Computed values

formula; space group; system; theory; remark; result
diiron arsenide (Fe₂As); R3̄m; (0001) facet, slab: large; RPBE; -; "ΔE_H (RPBE) -0.58 eV; ΔE_Cl (RPBE) -0.83 eV; DFT-RPBE ΔΔE_ads(H − Cl) 0.25 eV"
Cu3As; P63/mmc; (10-10) surface; RPBE; relaxed again to a volume 9% larger than its try's; "ΔE_H (RPBE) 0.00 eV; energy of adsorption of CO (GGA-RPBE) -0.57 eV; energy of adsorption of H minus that of CO using the Hammer–Hansen–Nørskov revised PBE (RPBE) functional 0.58 eV"
MnCo(1 1 0) slab; Pm3̄m; -; RPBE; -; ΔE_H (RPBE) -0.61 eV
dimolybdenum carbide (Mo₂C); Pnnm; (0 1 1) facet, slab: large; RPBE; -; ΔE_H (RPBE) -0.43 eV